Relaxed structures from a DFT study of Ge on Si's site near the interface of amorphous SiO2 on amorphous InGaZnO4

They can include metastable forms and reference structures, such as a clean host or a free molecule. Learned potentials proposed many of the starting structures, and made any amorphous part.

A periodic cell (Ga20GeIn20O150Si34Zn20), relaxed in HSE06:
245
Lattice="11 0 0 0 11 0 0 0 26.3236" pbc="T T T"
O 6.883 4.561 -0.001
O 4.773 10.312 0.024
Si 9.319 10.096 0.095
O 7.628 9.971 0.169
O 9.75 0.569 0.42
O 6.716 1.9 0.41
Zn 8.842 2.175 0.582
O 4.661 3.769 0.577
Zn 0.435 5.812 0.588
O 1.563 7.502 0.553
Ga 6.285 0.157 0.726
O 2.156 2.48 0.747
In 5.404 5.806 0.93
O 2.155 10.441 0.85
O 9.528 6.072 0.961
O 6.657 7.463 1.096
O 10.002 9.063 1.168
In 8.626 7.617 1.865
Ga 0.939 8.729 1.933
Zn 3.001 3.87 1.982
In 1.91 1.003 2.228
O 9.058 3.23 2.182
O 1.05 4.734 2.189
O 6.051 10.782 2.486
O 4.323 5.411 2.683
Zn 4.617 9.391 2.753
Ga 10.695 3.606 2.87
O 2.725 8.469 2.867
O 10.972 7.487 3.091
O 0.75 10.255 3.141
O 5.996 2.834 3.2
O 0.443 2.007 3.33
O 3.515 10.94 3.376
O 3.127 2.535 3.453
Zn 7.861 2.495 3.467
O 8.166 8.554 3.647
Ga 5.55 4.505 3.805
Zn 3.666 6.992 3.769
O 7.014 5.606 3.926
Zn 0.805 5.906 3.901
Zn 7.417 10.304 3.861
In 5.042 1.202 4.033
O 8.554 0.846 4.247
Ga 2.24 9.852 4.183
O 5.145 8.213 4.284
O 10.361 4.526 4.502
In 10.635 0.621 4.665
In 9.951 8.167 4.777
O 2.415 6.134 4.948
Zn 6.845 7.396 4.853
Ga 2.556 2.201 5.184
O 6.172 10.888 5.279
O 1.736 0.557 5.411
In 8.414 4.945 5.378
O 4.759 4.576 5.466
O 7.298 3.172 5.601
O 2.629 9.012 5.731
O 10.536 9.841 5.724
O 8.588 6.958 5.823
O 4.252 1.877 5.915
Zn 5.067 9.315 5.994
O 0.186 7.021 6.11
O 10.106 1.867 6.314
O 1.867 3.558 6.267
Zn 10.872 3.66 6.335
Ga 3.148 4.977 6.298
In 7.93 1.26 6.366
Ga 1.887 7.527 6.532
Ga 5.648 3.529 6.753
O 6.237 7.958 6.98
O 9.45 4.793 7.287
In 2.004 10.487 7.269
O 2.991 6.378 7.459
Ga 10.014 6.63 7.514
O 8.176 10.526 7.47
O 6.129 1.844 7.612
Zn 10.042 9.831 7.604
O 4.25 10.156 7.576
Ga 4.503 0.977 7.659
O 6.589 4.915 7.69
O 3.993 3.892 7.907
Ga 7.531 8.861 7.905
O 2.743 1.264 8.187
O 1.586 8.623 8.194
Zn 10.361 1.661 8.344
O 9.219 8.13 8.261
Zn 5.707 6.633 8.403
O 8.485 2.235 8.451
Ga 2.392 3.023 8.464
O 0.315 10.986 8.454
Ga 7.966 4.034 8.607
O 0.56 3.259 8.746
O 0.365 6.167 8.79
Ga 6.808 1.491 9.406
In 2.296 6.971 9.41
O 4.356 7.644 9.508
O 6.85 9.128 9.612
O 5.029 0.719 9.682
Ga 10.785 4.683 9.663
In 4.753 9.624 9.721
Zn 4.828 4.09 9.83
O 6.623 3.31 9.935
O 8.952 4.893 9.93
Zn 0.92 9.644 9.994
O 3.119 3.02 10.257
O 6.303 6.14 10.437
O 3.5 5.561 10.574
O 2.859 10.125 10.749
O 7.665 0.729 10.839
In 8.346 9.701 10.91
O 10.305 10.349 10.858
In 3.157 1.122 11.005
O 1.394 7.995 11.1
Ga 7.94 5.838 11.221
O 0.54 4.97 11.326
Ga 4.787 6.737 11.321
O 9.778 2.503 11.444
Zn 2.375 4.286 11.53
O 8.989 7.268 11.678
In 7.751 2.657 11.816
Ga 10.595 0.894 11.857
O 1.292 1.583 11.997
O 4.755 8.487 12.066
In 0.137 6.903 12.35
O 5.737 2.502 12.361
Zn 10.579 3.833 12.62
O 7.61 4.632 12.576
In 2.704 8.91 12.732
O 7.579 9.486 12.821
O 3.624 1.138 13.071
O 4.58 5.71 13.077
O 9.941 0.039 13.422
O 2.204 6.857 13.39
Si 5.133 1.543 13.548
O 2.472 4.171 13.461
Zn 8.517 7.898 13.533
Ga 5.763 9.197 13.531
O 5.942 0.135 13.672
O 10.251 5.491 13.65
O 10.411 8.379 13.696
Zn 7.921 0.2 13.768
O 1.38 10.122 13.758
In 5.974 4.227 13.892
Si 3.133 5.622 13.9
In 1.928 2.063 14.001
O 8.248 2.097 14.013
Si 10.847 9.867 14.147
O 10.88 2.684 14.152
O 6.671 7.77 14.411
O 4.095 9.222 14.518
O 5.131 2.548 14.783
Si 9.49 2.543 14.979
Si 9.774 5.45 15.191
O 8.669 6.638 15.412
O 9.117 4.02 15.544
O 6.371 5.309 15.521
O 3.433 5.639 15.488
Si 7.024 6.732 15.622
O 10.372 10.009 15.706
O 2.13 2.005 15.971
O 0.052 5.703 16.127
Si 4.073 9.694 16.082
O 9.746 1.536 16.212
O 5.394 10.6 16.283
O 2.763 10.514 16.516
O 7.907 10.779 16.461
Si 9.517 10.998 16.647
Si 3.6 5.127 17.018
O 6.676 7.396 17.049
Si 2.486 0.999 17.143
O 4.396 3.747 17.086
O 4.247 8.459 17.091
Si 6.525 0.196 17.241
O 6.32 1.792 17.394
O 2.099 4.977 17.632
Si 0.579 5.523 17.628
Si 4.972 2.528 17.944
Si 5.284 7.503 17.869
O 3.798 1.419 18.014
O 4.469 6.121 17.962
O 1.278 0.924 18.213
O 9.939 10.741 18.173
O 0.543 7.001 18.293
O 10.585 4.542 18.454
O 6.49 10.545 18.721
Si 10.928 0.698 19.033
O 10.07 2.053 19.251
O 5.757 8.09 19.312
O 5.379 3.078 19.42
O 2.59 8.114 19.589
Si 10.342 3.562 19.714
Si 1.153 7.38 19.724
Si 5.876 9.618 19.882
O 4.343 9.975 20.285
O 0.28 0.025 20.448
O 3.15 4.004 20.416
O 0.177 8.388 20.525
O 0.677 3.489 20.605
O 1.367 6.016 20.551
Si 4.729 3.853 20.659
O 9.133 4.097 20.67
O 5.282 5.367 20.834
Si 3.339 8.841 20.832
Si 1.782 4.547 21.041
O 6.718 9.799 21.238
Si 0.624 9.729 21.33
O 4.084 7.681 21.7
O 2.199 9.594 21.692
O 4.981 3.034 22.03
Si 5.075 6.447 22.016
Si 8.843 3.964 22.254
O 6.55 7 22.322
O 7.555 3.042 22.519
O 1.854 4.622 22.643
O 10.852 9.841 22.723
O 8.95 8.043 22.843
Si 6.764 10.375 22.766
O 6.094 0.844 22.872
Si 6.129 2.442 22.995
O 10.167 3.416 22.995
O 8.567 5.417 22.972
O 8.347 10.602 23.073
Si 7.889 6.889 23.176
O 4.502 5.646 23.329
Si 9.457 9.487 23.404
O 6.108 9.369 23.822
Ge 2.95 5.062 23.881
O 5.806 2.898 24.518
Si 10.563 3.452 24.57
O 2.286 6.434 24.713
O 0.718 2.36 24.846
O 3.017 3.616 24.836
O 7.571 6.91 24.776
O 9.701 9.441 24.989
O 2.96 0.901 25.125
O 2.832 9.102 25.095
O 10.895 4.938 25.166
O 9.124 3.197 25.312
Si 2.224 2.336 25.454
In 8.695 5.284 25.618
In 6.191 8.45 25.608
Si 2.747 7.602 25.73
Si 3.166 10.479 25.912
Si 5.957 3.222 26.094
O 4.299 7.269 26.18

A periodic cell (Ga20GeIn20O150Si34Zn20, charge -1, net moment 1 μB), relaxed in HSE06:
245
Lattice="11 0 0 0 11 0 0 0 26.3236" pbc="T T T"
Si 9.316 10.087 0.093
O 7.628 9.983 0.155
O 9.763 0.563 0.382
O 6.731 1.906 0.398
O 1.554 7.517 0.536
Zn 8.855 2.167 0.572
O 4.662 3.759 0.575
Zn 0.442 5.816 0.591
Ga 6.288 0.168 0.725
O 2.146 2.494 0.742
O 2.18 10.471 0.841
In 5.394 5.813 0.938
O 9.541 6.071 0.968
O 6.663 7.462 1.086
O 9.989 9.059 1.174
In 8.625 7.599 1.899
Ga 0.92 8.716 1.949
Zn 2.992 3.881 1.991
In 1.915 1.01 2.23
O 9.06 3.234 2.162
O 1.051 4.742 2.188
O 6.049 10.787 2.481
O 4.304 5.409 2.683
Zn 4.617 9.389 2.756
Ga 10.693 3.611 2.865
O 2.699 8.466 2.866
O 10.949 7.483 3.098
O 0.744 10.26 3.134
O 5.995 2.845 3.194
O 0.438 2.01 3.323
O 3.516 10.936 3.379
O 3.124 2.535 3.451
Zn 7.861 2.498 3.45
O 8.155 8.553 3.674
Ga 5.548 4.516 3.805
Zn 3.656 6.994 3.766
O 7.011 5.622 3.924
Zn 0.796 5.908 3.912
Zn 7.41 10.307 3.862
In 5.04 1.211 4.031
O 8.552 0.851 4.236
Ga 2.233 9.854 4.181
O 5.13 8.215 4.283
O 10.361 4.525 4.5
In 10.628 0.623 4.663
In 9.942 8.172 4.798
Zn 6.833 7.4 4.874
O 2.408 6.141 4.955
Ga 2.549 2.207 5.183
O 6.168 10.897 5.282
O 1.73 0.564 5.407
In 8.412 4.944 5.373
O 4.755 4.583 5.468
O 7.284 3.176 5.613
O 2.624 9.017 5.733
O 10.556 9.845 5.738
O 4.244 1.882 5.917
O 8.59 6.954 5.857
Zn 5.053 9.322 5.987
O 0.183 7.019 6.123
O 10.096 1.866 6.316
O 1.86 3.56 6.275
Zn 10.863 3.658 6.333
Ga 3.143 4.98 6.3
In 7.914 1.255 6.358
Ga 1.886 7.529 6.534
Ga 5.645 3.531 6.752
O 6.223 7.956 6.97
O 9.441 4.785 7.302
In 1.986 10.492 7.264
O 2.991 6.381 7.465
Ga 9.996 6.632 7.518
O 8.167 10.526 7.475
O 6.119 1.842 7.62
Zn 10.031 9.835 7.611
O 4.243 10.159 7.577
Ga 4.493 0.981 7.653
O 6.575 4.914 7.709
O 3.986 3.893 7.912
Ga 7.522 8.855 7.896
O 2.736 1.262 8.198
O 1.589 8.626 8.206
Zn 10.353 1.662 8.342
O 9.211 8.135 8.285
Zn 5.689 6.629 8.391
O 8.476 2.229 8.463
Ga 2.385 3.024 8.467
O 0.307 10.988 8.467
Ga 7.967 4.033 8.603
O 0.554 3.254 8.76
O 0.352 6.173 8.803
Ga 6.804 1.486 9.407
In 2.289 6.964 9.413
O 4.352 7.638 9.517
O 6.834 9.124 9.603
O 5.023 0.719 9.697
Ga 10.78 4.681 9.665
In 4.742 9.624 9.702
Zn 4.825 4.091 9.821
O 6.619 3.305 9.947
O 8.947 4.872 9.95
Zn 0.922 9.637 9.987
O 3.117 3.019 10.265
O 6.304 6.139 10.452
O 3.497 5.56 10.588
O 7.662 0.726 10.85
O 2.858 10.118 10.762
In 8.345 9.695 10.877
O 10.309 10.332 10.873
In 3.165 1.118 11.003
O 1.392 7.99 11.111
Ga 7.939 5.832 11.227
O 0.537 4.963 11.334
Ga 4.787 6.737 11.319
O 9.78 2.49 11.46
Zn 2.373 4.282 11.534
O 8.997 7.255 11.685
In 7.751 2.668 11.8
Ga 10.601 0.881 11.857
O 1.297 1.572 12.007
O 4.753 8.476 12.083
In 0.134 6.894 12.349
O 5.745 2.502 12.381
Zn 10.581 3.823 12.625
O 7.615 4.63 12.592
In 2.701 8.905 12.722
O 7.574 9.482 12.797
O 3.63 1.134 13.079
O 4.58 5.705 13.092
O 9.951 0.034 13.433
O 2.2 6.852 13.403
O 2.472 4.166 13.472
Zn 8.517 7.906 13.52
Ga 5.766 9.195 13.528
Si 5.137 1.538 13.561
O 5.947 0.131 13.685
Zn 7.928 0.207 13.706
O 10.251 5.481 13.659
O 10.409 8.37 13.708
O 1.386 10.107 13.778
In 5.973 4.222 13.893
Si 3.132 5.619 13.905
In 1.932 2.058 14.001
O 8.252 2.092 14.02
O 10.886 2.681 14.167
Si 10.851 9.857 14.155
O 6.693 7.78 14.424
O 4.103 9.218 14.527
O 5.131 2.542 14.799
Si 9.492 2.533 14.985
Si 9.777 5.438 15.197
O 8.678 6.626 15.436
O 6.369 5.313 15.523
O 3.429 5.64 15.498
O 9.122 4.009 15.559
Si 7.035 6.73 15.627
O 10.375 9.998 15.716
O 2.134 1.998 15.976
O 0.063 5.69 16.128
Si 4.081 9.691 16.085
O 9.748 1.526 16.221
O 5.396 10.603 16.296
O 2.77 10.507 16.528
O 7.913 10.766 16.488
Si 9.52 10.989 16.653
Si 3.605 5.129 17.024
Si 2.494 0.994 17.146
O 4.4 3.748 17.093
O 6.685 7.392 17.056
O 4.255 8.458 17.099
Si 6.53 0.197 17.248
O 6.33 1.794 17.398
O 2.107 4.98 17.646
Si 0.585 5.518 17.628
Si 4.979 2.528 17.943
Si 5.293 7.501 17.873
O 3.807 1.419 18.016
O 4.476 6.121 17.97
O 1.293 0.92 18.224
O 9.954 10.73 18.178
O 0.538 6.998 18.293
O 10.591 4.535 18.453
O 6.486 10.553 18.731
Si 10.939 0.69 19.035
O 10.08 2.044 19.249
O 5.765 8.091 19.316
O 5.386 3.077 19.42
O 2.587 8.116 19.586
Si 10.349 3.554 19.711
Si 1.152 7.378 19.722
Si 5.878 9.619 19.887
O 4.343 9.971 20.288
O 3.156 4.004 20.411
O 0.286 0.02 20.454
O 1.369 6.014 20.545
O 0.177 8.384 20.526
O 0.683 3.486 20.602
Si 4.734 3.85 20.659
O 9.133 4.083 20.657
O 5.29 5.363 20.833
Si 3.339 8.835 20.831
Si 1.788 4.545 21.039
O 6.724 9.804 21.238
Si 0.625 9.724 21.336
O 4.082 7.672 21.691
O 2.2 9.587 21.694
O 4.984 3.026 22.025
Si 5.079 6.444 22.015
Si 8.842 3.964 22.243
O 6.549 7.006 22.314
O 7.556 3.038 22.51
O 1.863 4.624 22.638
O 10.856 9.836 22.727
O 8.95 8.046 22.823
Si 6.772 10.374 22.768
O 6.1 0.843 22.874
O 8.566 5.424 22.93
Si 6.131 2.441 22.997
O 10.168 3.423 22.984
O 8.356 10.604 23.069
Si 7.892 6.888 23.165
O 4.503 5.643 23.323
Si 9.457 9.48 23.405
O 6.119 9.36 23.812
Ge 2.944 5.085 23.884
O 5.806 2.904 24.513
Si 10.566 3.466 24.561
O 2.28 6.48 24.672
O 0.723 2.374 24.828
O 3.009 3.647 24.845
O 7.583 6.905 24.762
O 9.697 9.418 24.987
O 2.966 0.927 25.107
O 2.832 9.127 25.085
O 10.901 4.951 25.151
O 9.129 3.206 25.303
Si 2.223 2.354 25.454
In 8.695 5.29 25.637
In 6.194 8.455 25.612
Si 2.741 7.627 25.718
Si 3.178 10.507 25.9
Si 5.959 3.227 26.094
O 4.289 7.276 26.167
O 6.876 4.57 26.311
O 4.787 10.337 26.311

A periodic cell (Ga40GeIn40O300Si69Zn40), relaxed in HSE06:
490
Lattice="11 11 0 -11 11 0 0 0 26.3236" pbc="T T T"
O -6.255 10.298 0.036
O -4.133 15.561 -0.002
Si -1.7 10.083 0.091
Si 9.328 10.094 0.092
O -3.391 9.969 0.171
O 7.639 9.971 0.171
O -1.262 11.558 0.393
O 9.764 11.563 0.425
O -4.302 12.898 0.414
O 6.731 12.901 0.406
O 1.549 7.531 0.545
O 1.567 18.469 0.531
Zn -2.149 2.168 0.579
Zn 0.445 5.818 0.583
Zn -2.166 13.162 0.585
O -6.356 14.776 0.576
O 4.661 14.758 0.556
Zn 0.421 16.803 0.595
O 2.151 2.459 0.739
Ga -4.738 11.155 0.72
Ga 6.296 11.162 0.721
O 2.174 13.528 0.726
O -8.885 10.404 0.834
O 2.195 10.5 0.83
In -5.599 5.792 0.919
In 5.393 5.817 0.927
O -1.46 6.065 0.977
O -1.486 17.061 0.975
O -4.348 7.452 1.111
O 6.651 7.47 1.098
O -1.018 9.059 1.174
O -0.988 20.053 1.158
In -2.383 7.604 1.875
Ga 0.916 8.717 1.948
In -2.378 18.62 1.861
Ga 0.947 19.729 1.907
Zn 2.998 3.859 1.974
Zn 2.992 14.89 1.988
O -1.941 3.232 2.174
O 1.055 4.734 2.184
In -9.106 11.986 2.216
In 1.921 12.028 2.208
O -1.954 14.222 2.182
O 1.038 15.735 2.196
O -4.957 10.78 2.483
O 6.047 10.779 2.478
O 4.318 5.417 2.682
Zn -6.386 9.384 2.741
O 4.319 16.403 2.676
Zn 4.61 9.394 2.752
Ga -0.304 3.607 2.863
O -8.278 8.462 2.853
O 2.716 8.473 2.862
Ga -0.317 14.606 2.869
O -0.04 7.481 3.099
O 0.749 10.259 3.12
O -0.023 18.49 3.083
O 0.744 21.251 3.136
O -5.014 13.836 3.197
O 5.995 13.833 3.194
O 0.439 2.005 3.323
O 0.436 13.004 3.31
O -7.496 10.934 3.357
O 3.515 10.944 3.377
O -7.878 13.529 3.445
O 3.12 13.54 3.447
Zn -3.151 13.494 3.468
Zn 7.862 13.495 3.457
O 8.166 8.556 3.644
O -2.842 8.551 3.654
Zn 3.66 6.996 3.765
Ga -5.457 15.508 3.802
Ga 5.549 15.502 3.802
Zn 3.662 17.987 3.761
O -3.988 5.605 3.924
Zn 0.8 5.901 3.905
Zn -3.594 10.302 3.858
Zn 7.415 10.306 3.853
O -3.992 16.608 3.927
Zn 0.798 16.908 3.901
In -5.972 12.2 4.022
In 5.043 12.203 4.03
Ga -8.765 9.845 4.172
Ga 2.233 9.863 4.175
O -2.453 11.843 4.244
O 8.552 11.848 4.239
O -5.862 8.209 4.278
O 5.141 8.216 4.282
O -0.642 4.523 4.497
O -0.647 15.523 4.502
In -0.367 0.62 4.661
In -0.37 11.622 4.652
In -1.06 8.165 4.784
In -1.046 19.167 4.767
O 2.411 6.138 4.946
Zn -4.163 7.393 4.855
Zn 6.843 7.399 4.85
O 2.413 17.131 4.943
Ga -8.45 13.201 5.176
Ga 2.553 13.2 5.179
O -4.842 10.887 5.271
O 6.174 10.89 5.275
In -2.589 4.941 5.376
O -9.267 11.556 5.404
O 1.728 11.559 5.401
In -2.593 15.946 5.376
O -6.247 15.577 5.464
O 4.756 15.574 5.463
O -3.708 14.171 5.598
O 7.292 14.171 5.599
O -8.373 9.01 5.722
O 2.618 9.016 5.723
O -0.462 9.844 5.717
O -0.465 20.84 5.721
O -2.419 6.953 5.827
O -2.411 17.96 5.817
O -6.754 12.877 5.908
O 4.248 12.875 5.909
Zn -5.943 9.314 5.986
Zn 5.065 9.317 5.99
O 0.18 7.019 6.11
O 0.185 18.019 6.105
O -0.899 1.865 6.31
O 1.861 3.559 6.259
Zn -0.132 3.657 6.336
Ga 3.142 4.977 6.295
O -0.897 12.865 6.306
O 1.862 14.557 6.262
Zn -0.134 14.659 6.334
Ga 3.144 15.975 6.294
In -3.074 12.26 6.362
In 7.924 12.258 6.36
Ga 1.883 7.528 6.527
Ga 1.886 18.526 6.529
Ga -5.358 14.528 6.747
Ga 5.644 14.529 6.75
O -4.77 7.956 6.974
O 6.235 7.957 6.974
O -1.554 4.79 7.286
In -9.004 10.486 7.262
In 1.995 10.486 7.261
O -1.556 15.794 7.284
O 2.985 6.378 7.456
Ga -0.99 6.627 7.515
O -2.829 10.522 7.456
O 8.173 10.526 7.466
O 2.988 17.376 7.456
Ga -0.989 17.63 7.508
Zn -0.963 9.832 7.596
O -6.756 10.154 7.571
O 4.245 10.155 7.57
Ga -6.503 11.976 7.649
O -4.877 12.842 7.607
O 6.123 12.842 7.608
Zn -0.963 20.829 7.599
O -4.417 4.914 7.688
Ga 4.497 11.976 7.655
O -4.418 15.913 7.687
Ga -3.475 8.859 7.899
Ga 7.528 8.86 7.902
O -7.014 14.89 7.904
O 3.987 14.889 7.904
O 1.582 8.624 8.192
O -8.263 12.263 8.18
O 2.736 12.263 8.178
O 1.584 19.622 8.189
Zn -0.645 1.657 8.341
O -1.785 8.13 8.257
Zn -0.644 12.66 8.339
O -1.784 19.128 8.258
Zn -5.299 6.632 8.4
Zn 5.703 6.632 8.399
O -2.521 13.233 8.445
O 8.479 13.233 8.449
Ga 2.387 3.02 8.462
O -10.69 10.983 8.451
O 0.309 10.985 8.45
Ga 2.386 14.021 8.461
Ga -3.039 4.033 8.605
Ga -3.039 15.033 8.603
O 0.554 3.258 8.741
O 0.554 14.258 8.741
O 0.36 6.166 8.79
O 0.361 17.165 8.786
In 2.292 6.971 9.407
Ga -4.201 12.491 9.402
Ga 6.801 12.491 9.402
In 2.291 17.97 9.407
O -6.649 7.642 9.507
O 4.353 7.642 9.504
O -4.156 9.129 9.605
O 6.845 9.128 9.607
Ga -0.219 4.681 9.662
In -6.253 9.623 9.714
In 4.748 9.622 9.716
O -5.978 11.717 9.678
O 5.022 11.718 9.678
Ga -0.22 15.683 9.66
Zn -6.178 15.088 9.823
Zn 4.821 15.086 9.828
O -2.052 4.891 9.929
O -4.383 14.309 9.932
O 6.617 14.309 9.932
O -2.052 15.888 9.928
Zn 0.916 9.642 9.992
Zn 0.917 20.642 9.992
O -7.887 14.018 10.254
O 3.111 14.017 10.254
O -4.699 6.143 10.436
O -4.699 17.14 10.435
O 3.497 5.56 10.571
O 3.497 16.558 10.573
O -8.145 10.122 10.746
O 2.855 10.123 10.748
O -3.34 11.727 10.832
O 7.659 11.728 10.835
In -2.659 9.7 10.904
In 8.341 9.702 10.905
O -0.698 10.346 10.859
O 10.301 10.347 10.857
In -7.845 12.12 11.004
In 3.153 12.12 11.008
O 1.39 7.993 11.1
O 1.389 18.992 11.098
Ga -3.063 5.837 11.22
Ga -3.063 16.834 11.22
O 0.537 4.968 11.325
Ga -6.216 6.734 11.32
Ga 4.785 6.733 11.319
O 0.535 15.967 11.325
O -1.226 2.5 11.443
O -1.225 13.499 11.447
Zn 2.372 4.284 11.527
Zn 2.37 15.283 11.529
O -2.013 7.266 11.677
O -2.012 18.261 11.679
In -3.252 13.652 11.813
In 7.747 13.654 11.813
Ga -0.408 0.891 11.857
Ga -0.408 11.889 11.861
O 1.289 1.579 11.995
O 1.289 12.579 12
O -6.25 8.484 12.068
O 4.752 8.483 12.065
In 0.134 6.901 12.351
O -5.265 13.495 12.36
O 5.732 13.499 12.357
In 0.133 17.899 12.35
Zn -0.424 3.83 12.619
O -3.394 4.629 12.574
Zn -0.427 14.831 12.622
O -3.391 15.627 12.575
In -8.3 8.908 12.732
In 2.701 8.907 12.731
O -3.427 9.484 12.815
O 7.576 9.482 12.816
O 4.577 5.706 13.075
O -7.378 12.133 13.069
O 3.62 12.137 13.073
O 4.577 16.707 13.076
O 2.201 6.853 13.389
O -1.063 11.034 13.425
O 9.938 11.036 13.421
O 2.201 17.854 13.388
O 2.469 4.167 13.458
Zn -2.486 7.899 13.53
Ga -5.242 9.194 13.533
Ga 5.76 9.193 13.528
Si -5.869 12.539 13.548
Si 5.131 12.54 13.546
O 2.469 15.168 13.461
Zn -2.486 18.895 13.531
O -0.754 5.489 13.649
O -0.593 8.375 13.704
O -5.062 11.131 13.678
O 5.939 11.131 13.666
O -0.743 16.488 13.659
O -0.592 19.376 13.697
O -9.624 10.119 13.758
O 1.376 10.117 13.76
Zn -3.083 11.196 13.766
Zn 7.918 11.196 13.765
Si 3.131 5.617 13.898
In -5.027 15.224 13.89
In 5.972 15.226 13.891
Si 3.13 16.62 13.898
In 1.925 2.059 13.998
O -2.757 13.092 14.012
In 1.923 13.061 14.004
O 8.245 13.093 14.009
O -0.123 2.681 14.15
Si -0.156 20.864 14.148
Si -0.156 9.864 14.154
O -0.126 13.68 14.153
O -4.327 7.77 14.412
O 6.671 7.77 14.413
O -6.907 9.216 14.523
O 4.093 9.219 14.515
O -5.872 13.546 14.782
O 5.135 13.544 14.782
Si -1.514 2.539 14.976
Si -1.517 13.539 14.98
Si -1.23 5.446 15.191
Si -1.229 16.444 15.198
O -2.332 6.634 15.415
O -2.332 17.635 15.413
O -1.888 4.016 15.541
O -4.633 5.31 15.519
O 3.431 5.631 15.485
O -1.893 15.016 15.542
O -4.632 16.308 15.518
O 3.429 16.64 15.486
Si -3.978 6.732 15.623
Si -3.978 17.73 15.623
O -0.628 10.012 15.714
O -0.634 21.007 15.706
O -8.87 12.999 15.967
O 2.116 12.997 15.975
O 0.051 5.693 16.124
Si -6.929 9.686 16.087
Si 4.071 9.692 16.078
O 0.043 16.685 16.145
O -1.259 1.533 16.209
O -1.263 12.536 16.216
O -5.607 10.589 16.292
O 5.388 10.604 16.279
O -8.239 10.507 16.519
O 2.759 10.508 16.514
O -3.094 10.772 16.475
O 7.901 10.779 16.462
Si 9.511 10.997 16.647
Si -1.486 10.999 16.656
Si 3.599 5.119 17.016
O -4.325 7.397 17.049
Si 3.602 16.123 17.015
O 6.674 7.391 17.05
O -6.758 8.451 17.097
O 4.248 8.458 17.087
Si -8.518 11.994 17.141
Si 2.481 11.991 17.144
O -6.601 14.741 17.088
O 4.392 14.74 17.072
Si 6.518 11.196 17.241
Si -4.478 11.186 17.253
O -4.684 12.782 17.403
O 6.317 12.791 17.401
O 2.098 4.965 17.628
Si 0.58 5.518 17.625
O 2.105 15.974 17.635
Si 0.583 16.513 17.642
Si -5.716 7.496 17.873
Si 5.28 7.499 17.868
Si -6.032 13.521 17.947
Si 4.964 13.528 17.941
O 4.463 6.118 17.959
O -7.208 12.415 18.015
O 3.795 12.415 18.01
O 4.475 17.111 17.962
O 9.933 10.743 18.174
O -1.064 10.751 18.184
O -9.729 11.924 18.208
O 1.283 11.911 18.224
O 0.552 6.999 18.283
O 0.545 17.995 18.299
O -0.417 4.546 18.458
O -0.392 15.532 18.489
O -4.516 10.536 18.734
O 6.478 10.538 18.717
Si -0.078 0.702 19.032
Si -0.066 11.693 19.05
O -0.935 2.057 19.247
O -5.244 8.079 19.319
O 5.748 8.085 19.313
O -0.901 13.056 19.288
O -5.629 14.072 19.425
O 5.353 14.089 19.417
O 2.591 8.116 19.589
O 2.589 19.107 19.598
Si -0.665 3.566 19.716
Si 1.156 7.375 19.716
Si 1.147 18.382 19.73
Si -0.645 14.566 19.757
Si -5.127 9.603 19.894
Si 5.87 9.612 19.882
O -6.657 9.958 20.304
O 4.341 9.97 20.299
O 3.139 3.985 20.428
O -10.724 11.037 20.45
O 3.128 15.007 20.45
O 1.373 6.011 20.54
O 0.174 8.374 20.52
O 0.279 11.01 20.461
O 0.169 19.402 20.512
O 0.663 3.492 20.615
O 1.348 17.029 20.576
O -1.878 4.099 20.669
O 0.663 14.515 20.69
Si -6.28 14.843 20.664
Si 4.709 14.844 20.67
O -1.879 15.094 20.684
O 5.267 5.36 20.838
Si -7.668 8.829 20.847
Si 3.336 8.834 20.84
O 5.27 16.355 20.863
Si 1.776 4.544 21.047
Si 1.78 15.576 21.097
O 6.723 9.793 21.231
Si 0.617 9.709 21.337
O -4.285 9.779 21.251
Si 0.618 20.737 21.325
O -6.945 7.664 21.726
O 4.077 7.672 21.706
O -8.809 9.596 21.694
O 2.191 9.577 21.704
Si 5.067 6.438 22.023
O -6.023 14.027 22.034
O 4.978 14.002 22.021
Si -5.985 6.409 22.059
Si -2.17 3.959 22.252
O 6.544 6.988 22.322
Si -2.167 14.964 22.269
O -4.524 6.963 22.419
O -3.451 14.037 22.537
O 7.552 14.022 22.512
O 1.843 4.639 22.649
O -0.162 9.803 22.727
O 1.919 15.718 22.691
O -0.152 20.841 22.718
O -2.099 8.035 22.83
Si -4.24 10.368 22.774
Si 6.765 10.363 22.761
O -2.056 19.039 22.847
O -4.912 11.838 22.873
O 6.088 11.826 22.88
O -0.84 3.422 22.992
O -2.459 5.407 22.974
Si -4.879 13.435 23.002
Si 6.125 13.425 22.99
O -0.839 14.424 23.008
O -2.443 16.415 22.988
O -2.657 10.6 23.076
O 8.346 10.599 23.07
Si -3.141 6.872 23.199
Si -3.121 17.888 23.183
O 4.496 5.639 23.339
O 4.366 16.575 23.316
Si -1.565 9.466 23.403
Si 9.454 9.484 23.401
O 6.116 9.346 23.809
O -4.896 9.374 23.841
Ge 2.94 5.064 23.892
Si 2.923 16.067 23.887
O -5.211 13.89 24.524
O 5.806 13.891 24.511
Si -0.439 3.449 24.564
Si -0.437 14.463 24.58
O 2.289 6.444 24.728
O 2.36 17.345 24.719
O 0.709 2.349 24.836
O 3.003 3.604 24.831
O -3.412 6.907 24.806
O 0.737 13.389 24.841
O 2.978 14.714 24.785
O -3.438 17.913 24.783
O -1.327 9.408 24.989
O -1.292 20.443 24.984
O -8.176 9.063 25.081
O 2.834 9.134 25.089
O -8.064 11.873 25.121
O 2.998 11.961 25.104
O -0.1 4.932 25.167
O -0.123 15.956 25.169
O -1.875 3.193 25.31
O -1.872 14.196 25.327
Si 2.214 2.317 25.445
Si 2.251 13.396 25.433
In -2.295 5.277 25.636
In -4.808 8.442 25.62
In 6.186 8.46 25.61
In -2.317 16.283 25.624
Si 2.743 7.633 25.729
Si 2.754 18.558 25.713
Si -7.859 10.446 25.903
Si 3.189 10.527 25.884
Si -5.059 14.222 26.098
Si 5.964 14.217 26.085
O -6.69 7.265 26.179
O 4.291 7.297 26.191
O -4.113 4.556 26.318
O 4.797 10.337 26.304
